Crystal  Case  Theory  Result
gaseous CoCp(SMe2)⁺  cation of: (cyclopentadienyl)(dimethyl sulfide)cobalt  ωB97M-V//ωB97X-D3(BJ)  lowest-energy spin multiplicity 4
gaseous Re((CH3)3CNH)F5  -  ωB97M-V//ωB97X-D3(BJ)  2S+1 (ground state) 2
gaseous Ir(SiCl3)Cl2  -  ωB97M-V//ωB97X-D3(BJ)  2S+1 (ground state) 3
gaseous Mo(NH2)2Cl3  -  ωB97M-V//ωB97X-D3(BJ)  2S+1 (ground state) 2